Simulation summary

According to r²SCAN+rVV10//rev-vdW-DF2, the reaction Al(C2H5)3* → Al(C2H5)2* + C2H5* on Al/Rh-terminated RhAl(110) (remark: this method puts whole depositions too far uphill) has a reaction energy (each species adsorbed separately) of -0.16 eV.
At the r²SCAN on r²SCAN+rVV10 geometries level, an O atom (in CH3O; bonded to C, and to Si of the surface; accepting an H bond from O) of reacted Hf(OMe)4 (split into C3H9HfO3 (on O and Si) and CH3O (on Si)) on dried amorphous SiO2, with strained, exposed Si and 1.4 free OH per nm² (coverage 0.69 per nm²) (remark: one small patch, and a learned potential made the glass; the surface is metastable, as it has a lower form; other products may be lower) shows a Bader charge of O (ground state) of -1.38 e, a Bader charge of O (with the core hole, counting its charge) of -0.77 e and an adsorbate's gain of Bader electrons with the core hole (which overstates the charge transfer) of 0.13.